First-principles data

Calculations on Lu_Si–Si_i defect pair in orthorhombic LuSi (No. 63) (minimum-energy arrangement from the configurations searched) with RPBE + dilute-defect thermodynamics with r²SCAN vibrations (remark: not checked against measurements) yield a log10 c_eq (per lattice site) at 400 °C, stoichiometric composition of -42.6, a log10 c_eq (per lattice site) at 400 °C, Lu-rich by 0.2 at.% of -31.8 and a log10 c_eq (per lattice site) at 400 °C, Si-rich by 0.2 at.% of -49.5.